DFT results

Calculations on substitutional P at the Σ5(210)[001] symmetric tilt grain boundary in fcc Cu (one P atom per 0.14 nm² of boundary, pulled along its normal at 0 K with the lateral lattice held, 30-site bicrystal 3.6 Å across at its narrowest with boundaries 12 Å apart, strain counted from the clean bicrystal's length, tension positive) with RPBE (remark: not fully relaxed) yield a normal stress (at 12% strain) of 7.5 GPa and a normal stress (at 21% strain) of 5.2 GPa.